Calculated properties

* ZrSiS [P4/nmm], wavelength: 633, thickness: 10: r2SCAN+rVV10 CIE 1976 colour parameter b* 3, chroma √(a*² + b*²) 3, solar absorption efficiency of a flat surface 54 %, visible light transmittance of a film 10 nm thick 29 %, hyperbolic bandwidth 0.34 eV, polarization-dependent reflectance difference (633 nm) 2 points